amorphous phase of InGaZnO$_4$ (3 K/ps quench), O atom (neighbours Ga at 1.98 Å (which has 5 O), In at 2.16 Å (4 O), In at 2.22 Å (6 O), In at 2.32 Å (6 O)), 1 eV broadening applied, energies calibrated with the experimental ZnO peak, for defect-free quenched realization 2 after reorganising to a lower-energy structure by LAK with a full core hole on r2SCAN geometries (remark: not checked against measurements; a learned potential made the glass) → peak cross-section of the O K-edge absorption (1st of 3 peaks) 0.88 Mb, peak cross-section of the O K-edge absorption (2nd of 3 peaks) 0.88 Mb, peak cross-section of the O K-edge absorption (3rd of 3 peaks) 0.99 Mb